{"formula": "AsIn₂P", "sg": "P4̄m2", "xc": "r2SCAN+rVV10", "shear modulus [GPa]": 31, "Young's modulus E [GPa]": 80}
{"formula": "Cs2Cd5SnSe8", "sg": "Cc", "xc": "r2SCAN+rVV10", "volume [Å^3/atom]": 32}